DFT results

Q: What does optPBE-vdW give for the (110) facet of tetragonal Ni4Zn in I4/m (11.8 Å thin film)?
A: The workfunction is 4.72 eV.